Calculated properties

Within HSE06 (relaxed in HSE06), interstitial H in amorphous In-W oxide (In:W = 14:1) (156-atom sample no. 2, Fermi level at the conduction band minimum, against ½H2) (remark: a learned potential made the glass; the activation energy is too high, to judge by measurements on In-Ga-Zn oxides) is found to have a sum of the lowest formation energy and the long-range migration barrier, charge +1 of 0.00 eV. Be on Si's site in 3C-SiC (F-43m) (net spin 2 μB at charge 0 and 1 μB at charge -1) was studied in DD-r2SCAN (remark: the spin is unsure; such values missed their lab check), where its accepting-mode phonon energy ħΩ for charge state 0, along the 0/-1 configuration coordinate equals 49 meV, its energy released on relaxing charge state -1 from the equilibrium geometry of charge state 0 to its own equals 0.56 eV, its HR factor, q = -1, starting at the q = 0 geometry equals 7.0 and its accepting-mode phonon energy ħΩ for charge state -1, along the 0/-1 configuration coordinate equals 76 meV. the reaction H2O* + O* → 2 OH* on Ru(10-15) precovered with 8.9 O per nm² (1.35 nm² cell) was studied in rev-vdW-DF2 (remark: this method missed its lab check on clean surfaces' barriers; the layer rearranges into a higher form than its reference, and a lower one may exist; the search may have missed a lower arrangement of the layer), where its energy barrier measured from the isolated adsorbed reactants equals 0.35 eV, its transition-state energy relative to the separately adsorbed products equals 0.49 eV and its transition-state energy relative to that on the clean surface, both referenced to the gas phase equals 1.01 eV. Within RPBE on r2SCAN geometries, K diffusion via vacancies in trigonal W<sub>2</sub>C (P-31m) (on W's site, paired with a vacancy of W, rich limits set by the pure elements or spontaneous vacancies, ignoring other compounds) (remark: the same calculation in r2SCAN missed its lab check; diffusion in real samples may be far faster) is found to have an activation energy of diffusion with equilibrium vacancies, W-rich of 4.01 eV and an activation energy of diffusion with equilibrium vacancies, C-rich of 3.96 eV. Within binary-encounter-Bethe (BEB) theory on G0W0 levels//ωB97X-D3(BJ), gaseous PtO2 (name: platinum dioxide) (remark: not checked against measurements) is found to have a maximum total electron-impact ionization cross section of 8.07 Å² and an electron energy at the ionization cross section maximum of 91 eV. A S interstitial (S<sub>i</sub>) in orthorhombic Ni<sub>2</sub>Si (Pnma) (most stable site, S next to 4 Ni and 2 Si) was studied in r²SCAN, where its QTAIM atomic charge q(S) equals -1.21 e and its S Bader volume equals 13.8 Å^3. Within PBEsol on HSE06 geometries, Ca on the Ga site (Ca<sub>Ga</sub>) in hexagonal GaN (charge +1, spin 1, about Cs symmetry, nucleus: Ga with 4 N at 1.91 to 1.98 Å, 1.98 Å from the atom with the most spin, mean of 2 alike) (remark: the isotropic part lacks core polarization) is found to have an A<sub>iso</sub>(⁶⁹Ga) of -28.4 MHz and a ⁶⁹Ga anisotropic hyperfine parameter b (A∥ = a + 2b) of 0.78 MHz. The band of the C-C stretch of CH3 bonded to C (mixed with the rock of CH3 bonded to C; one mode per cell) at the reacting site before the step O-H* + O-Ru(EtCp)* → (O)2Ru* + EtCpH (earlier: Ru(EtCp)(dmpd) binds at O-H and loses dmpd as Hdmpd; dmpd = 2,4-dimethylpentadienyl) on OH-terminated amorphous SiO<sub>2</sub> (4.1 OH nm⁻²) (1.5 nm² cell) was studied in r2SCAN+rVV10 (remark: not checked against measurements; one small patch, and a learned potential made the glass), where its out-of-plane IR intensity per cell equals 0.1 km/mol. the surface step Hf(NH<sub>2</sub>)F<sub>3</sub>* + H* → Hf(NH<sub>2</sub>)F<sub>2</sub>* + HF* on the Hf/N-terminated (100) face of HfN was studied in harmonic transition-state theory on rev-vdW-DF2 (remark: this method missed its lab check on barriers; a lower path, on which other bonds change too, may exist; freeing the products takes more than this barrier; a much lower path may exist; the saddle is mainly another motion than the bond's breaking; a reactant or product has no intact minimum), where its log10 of the forward rate constant in site⁻¹ s⁻¹ at 200 °C and unit coverages equals -19.7, its log10 of the forward rate constant in site⁻¹ s⁻¹ at 300 °C and unit coverages equals -13.7 and its log10 of the forward rate constant in site⁻¹ s⁻¹ at 400 °C and unit coverages equals -9.6. Within binary-encounter-Bethe (BEB) theory on G0W0 levels//ωB97X-D3(BJ), gaseous BF3(NHMe2) (name: (dimethylamine)trifluoroboron) (remark: this method missed its lab check) is found to have a maximum total electron-impact ionization cross section of 12.8 Å². Ni(acac)2(g) + HI(g) → Ni(acac)I(g) + Hacac(g) (Hacac: acetylacetone (enol), acac: acetylacetonate) was studied in PW6B95-D3(BJ)//ωB97X-D3(BJ) (remark: the same calculation in ωB97M-V missed its lab check on transition metals' reaction enthalpies; a ground state's spin is unsure), where its enthalpy change from reactants to products at 298 K equals 5.9 kJ/mol. an isolated Co adatom on Mo(110) with 25% Ga in the top layer was studied in RPBE (remark: not checked against measurements; the added element's arrangement is assumed), where its surface migration energy by the hopping mechanism, easiest direction equals 0.713 eV and its E<sub>exch</sub>, barrier for swapping with a top-layer atom equals 0.743 eV. Within r²SCAN, an O atom (bonded to 4 In at 2.17 to 2.23 Å) in amorphous In-Zn mixed oxide with a molar In-to-Zn ratio of 2:1 (defect-free, quenched sample 3) (remark: such values missed their lab check; a learned potential made the glass; the sign means little, as η is near 1) is found to have a ¹⁷O C_Q of 2.27 MHz and a quadrupolar asymmetry parameter η<sub>Q</sub> of 0.98. the reaction Al(C<sub>2</sub>H<sub>5</sub>)<sub>3</sub>* → Al(C<sub>2</sub>H<sub>5</sub>)<sub>2</sub>* + C<sub>2</sub>H<sub>5</sub>* on the Al/Sc termination of Al<sub>3</sub>Sc(111) precovered by C<sub>2</sub>H<sub>5</sub> at 5.2 per nm² (1.16 nm² cell) was studied in harmonic transition-state theory on optB88-vdW//rev-vdW-DF2 (remark: the same calculation in rev-vdW-DF2 missed its lab check on clean surfaces' barriers; the layer rearranges into a higher form than its reference, and a lower one may exist; may be too fast, as any rise to the separated fragments isn't counted), where its log₁₀ of the forward rate constant k<sub>f</sub> (s⁻¹) at 200 °C equals -12.5, its log₁₀ of the forward rate constant k<sub>f</sub> (s⁻¹) at 300 °C equals -8.6, its log₁₀ of the forward rate constant k<sub>f</sub> (s⁻¹) at 400 °C equals -5.9 and its log10 of the reactive sticking coefficient at 300 °C, neglecting site blocking by the layer equals -19.0. Within r2SCAN on r2SCAN+rVV10 geometries, a Si atom (bonded to 2 H, and to O and Hf of the surface) of intact adsorbed SiH2 on hydroxylated m-HfO<sub>2</sub>(-111) with terminal and bridging OH coverages of 2.3 and 2.3 nm⁻² (coverage 0.76 per nm²) is found to have a ground-state q<sub>Bader</sub>(Si) of 1.60 e, a Bader charge of Si with the core hole (hole charge included) of 1.31 e and a change in adsorbate Bader electron population from the ground state to the core-hole state (overestimates electron transfer) of 0.49. Within DLPNO-CCSD(T)/CBS//B3LYP-D4 plus ωB97M-V/SMD solvation, the wet-etch step in which aqueous NH<sub>2</sub>O⁻ cleaves the SiC or SiCO model cluster SiF<sub>3</sub>-CH<sub>2</sub>SiH<sub>3</sub> at the Si-C bond (3 further explicit waters, etchant at 1 mol/L, associative path) (remark: this method missed its lab check) is found to have a Gibbs free energy of the fourth transition state (H transfer) relative to the separated reactants at 25 °C of 76.0 kJ/mol, a G(INT4, adduct) − G(separated reactants) at 25 °C of -19.3 kJ/mol, a Gibbs energy of the fifth transition state relative to the separated reactants (Si-C breaks and H transfer, 25 °C) of 56.8 kJ/mol and a Gibbs free energy of the product complex relative to the separated reactants at 25 °C of -138.4 kJ/mol.